Simulation summary

compound & symmetry & system & theory & remark & result \\
\hline
gas-phase EI fragmentation pathway BH(OH$_{2}$) + e⁻ → B(OH$_{2}$) + H⁺ + 2e⁻ & - & - & ωB97M-V//ωB97X-D3(BJ) & not checked against measurements; a structure keeps a stray imaginary mode; the neutral has a lower form & thermodynamic threshold energy at 0 K 17.11 eV \\
O-deficient site (V_O) with 2 F added, close to the a-SiO$_{2}$/a-InGaZnO$_{4}$ interface & - & within non-crystalline InGaZnO$_{4}$, 3.3 Å from interface no. 1 & DFT-r2SCAN & one site in one model; includes a wider rearrangement of the stack; a lower structure may be missing; not checked against measurements & passivation reaction energy referenced to F$_{2}$ molecules, with the Fermi level at mid-gap of amorphous InGaZnO$_{4}$ (negative = exothermic) -5.52 eV; passivation reaction energy (negative if exothermic) from 2 HF, releasing H$_{2}$, Fermi level at mid-gap of amorphous InGaZnO$_{4}$ 0.11 eV \\
bare C54-phase TiSi$_{2}$(001) & - & tetrakis(dimethylamido)hafnium adsorbed on a full inhibitor layer of trimethoxy(propyl)silane (bound by Si(nPr)(OMe)3 → SiC5H13O2* + CH3O*; 1.3 per nm²), at a gas pressure of 10 Pa, in a 1.57 nm² simulation cell & transition-state theory on r2SCAN+rVV10 & not checked against measurements; the slab has a lower form; with estimated vibrations & log10 of the equilibrium fractional coverage of the molecular (non-dissociated) precursor state at 250 °C, ignoring its reactions -8.5 \\
Cu_Mo defect in a free-standing 2H-MoTe$_{2}$ monolayer & - & - & r2SCAN+rVV10 & - & most stable charge state for E$_{F}$ at midgap 0.00 e \\
sapphire (aluminum oxide) & - & F$_{\mathrm{O}}$–H$_{\mathrm{i}}$, ground-state configuration in each charge state & DD-r2SCAN & not checked against measurements & relaxation volume in charge state 0 5.3 Å3; rate of change of formation energy with (001) in-plane biaxial tensile strain at charge 0 -181 meV/%; strain sensitivity of the defect formation energy under [100] uniaxial tensile stress, signed minimum over orientations (q = 0) -109 meV/%; highest slope of formation energy vs. tensile strain among defect orientations, uniaxial stress along [100], charge 0 -21 meV/% \\
amorphous Ta$_{2}$O$_{5}$ with 4.7 OH per 100 Å² of surface & - & MoO2Cl2 adsorbed on a full inhibitor layer of acetic acid (bound by AcOH + OH* → C2H3O2* + H2O; 3.9 per nm²), less one molecule per cell,, simulation cell cross-section 1.27 nm² & r2SCAN+rVV10 & one patch of a glass that a learned potential made; the slab has a lower form & shortest O–Ta distance between the molecule and the surface (O in the molecule, Ta in the surface) 2.16 angstrom; d(Mo_mol···O_inh), shortest 2.07 angstrom; Δz of the precursor's Mo from the undisturbed layer's top heavy atom, positive above it -2.8 angstrom; net Bader charge of the adsorbed molecule -0.14 e \\
gaseous W(O)H2 & - & name: dihydridooxotungsten & ωB97M-V//ωB97X-D3(BJ) & a ground state's spin is unsure & energy change of the anion on relaxation from the neutral geometry -0.03 eV \\
CH$_{2}$OH adsorbate on Ru(0001) precovered with ethylcyclopentadienyl at an areal density of 1.3 nm⁻² & - & cell cross-section 1.59 nm^2 & rev-vdW-DF2 & - & nearest surface Ru distance from adsorbate C 2.13 angstrom; nearest surface Ru distance from adsorbate O 2.31 angstrom; longest C-H bond length in the adsorbate 1.15 angstrom; C-O bond length of the adsorbed species 1.48 angstrom; O-H bond length of the adsorbed species 0.99 angstrom \\
gas-phase reaction Hf(CH3)2Cp2 + B(OH)(OSiH3)2 → Hf(OB(OSiH3)2)(CH3)Cp2 + CH4 & - & second reactant: a molecular model of boron's hydroxyl; surface modeled: silica & ωB97X-D3(BJ) & - & length of the reacting Hf–C bond in the first reactant 2.25 angstrom; Mayer bond order in reactant 1 of the Hf–C bond involved in the reaction 1.07; Hirshfeld stockholder charge of the first reactant's hafnium atom 0.53 e; second reactant's reacting H–O bond length 0.96 angstrom; H–O Mayer bond order in the second reactant (reacting bond) 0.91 \\
titanium monocarbide (TiC) & Fm$\bar{3}$m, no. 225 & silicon diffusion by exchange with a vacancy, at a C lattice site with a paired C vacancy, rich limits bounded by the pure elements or by spontaneously forming vacancies, no competing compounds included & DFT-r2SCAN & this method missed its lab check; diffusion in real samples may be far faster & Q with thermal equilibrium vacancies (Ti-rich limit) 2.11 eV; Q with thermal equilibrium vacancies (C-rich limit) 2.91 eV \\
Cu substituting for Ir at the Σ5 (310)[001] symmetric tilt grain boundary in IrAl with the CsCl structure & - & 0.85 nm² per solute atom & DFT-PBEsol & not checked against measurements & E$_{seg}$ at the most stable segregation site, relative to a substitutional site in bulk IrAl (negative if bound) -0.46 eV \\
(001)-oriented polar orthorhombic HfO$_{2}$ (space group Pca2_1) between short-circuited nitrogen-terminated NbN(111) electrodes & - & film thickness 8 cation planes, misfit strain taken up by rock-salt NbN, sharp interfaces, no domain walls, P measured from cubic fluorite & PBEsol with a finer k-mesh on r2SCAN+rVV10 geometries & the same calculation in r2SCAN+rVV10 missed its lab check; an electrode reconstructed; includes any change in the interface's bonding & electron barrier change ΔΦ$_{n}$ upon polarization switching (away from the electrode minus toward it) -0.92 eV \\
clean W(110) surface & - & full inhibitor layer of benzoic acid (bound by PhCOOH → C7H5O2* + ½ H2), surface cell area 1.48 nm², 2.0 molecules nm⁻² & r2SCAN+rVV10 & this method missed its lab check on layers' densities and losses & mean energy of reaction per molecule -4.64 eV; reaction energy of re-inserting the least stable molecule into the layer -4.76 eV \\
aqueous half-reaction [Pt(OH)4(H2O)2] + 2 e⁻ ⇌ [Pt(OH)4]²⁻ + 2 H2O & - & - & r2SCAN-D4/SMD//B3LYP-D4 with no outer waters and a literature proton hydration energy & the same calculation in ωB97M-V/SMD missed its lab check; the method's mean absolute error on like measurements is 0.26 V & standard electrode potential vs SHE 0.13 V \\
TiHF⁻ + H dissociation channel of electron attachment to an isolated TiH$_{2}$F molecule & - & - & ωB97M-V//ωB97X-D3(BJ) & not checked against measurements; an electronic state is unsure; a ground state's spin is unsure; spin-contaminated & thermodynamic threshold energy at 0 K 2.00 eV \\
OH(ads) → H(ads) + O(ads) on Rh(111) with 9.9 O atoms per nm² preadsorbed & - & cell cross-section 1.01 nm^2 & harmonic transition-state theory on optB88-vdW//rev-vdW-DF2 & the same calculation in rev-vdW-DF2 missed its lab check on clean surfaces' barriers; the layer rearranges into a higher form than its reference, and a lower one may exist; the search may have missed a lower arrangement of the layer & log10(k$_{f}$/s⁻¹) at 200 °C -0.5; log10(k$_{f}$/s⁻¹) at 300 °C 1.9; log10(k$_{f}$/s⁻¹) at 400 °C 3.6 \\